Computed values

PdRh2Si3 (P2_12_12_1, orthorhombic); DFT (r2SCAN); net spin moment 0.0 μ_B/atom